Simulation summary

crystal	system	method	remark	trap energy ET − EV for the +5/+4 transition, with respect to the a-InGaZnO4 valence band [eV]
O vacancy with added N near the amorphous SiO2/amorphous InGaZnO4 interface (model 2)	z = 1.2 Å into amorphous InGaZnO4, with z = 0 at interface 1	HISS	one site in one model; the defect moves or rebonds away from this site; includes a wider rearrangement of the stack; an unsure charge correction; its depth differs with its charge; the same calculation in HSE06 missed its lab check	1.75